CdNi4Dy in F-43m, #216, point defect La(Dy), 1 in 4 by DFT (PBEsol) (remark: not the ground state) -> lattice parameter a 6.947 Å, mean dopant-site bond length (CN = 16) 2.951 Å, change in average atomic volume 1.798 %